{"compound": "hexagonal Ca2 Ge3 Pd6 (10-10)", "space_group": "P-62m, No. 189", "system": "thickness t = 12.6 Å", "method": "r2SCAN", "electronic DOS in a window of about ±0.2 eV centered on the Fermi energy [states/eV per atom]": 0.434}